DFT results

[r²SCAN+rVV10] gallium antimonide-I, substitutional Ru impurity at the Ga site (Ru_{Ga}): distance from the Ru atom to its nearest neighbour, Sb (charge +1) = 2.56 Å, displacement of the Ru atom from the lattice site (charge +1) = 0.12 Å, distance from the Ru atom to its nearest neighbour, Sb (charge 0) = 2.55 Å, displacement of the Ru atom from the lattice site (charge 0) = 0.03 Å, distance from the Ru atom to its nearest neighbour, Sb (charge -1) = 2.52 Å, displacement of the Ru atom from the lattice site (charge -1) = 0.25 Å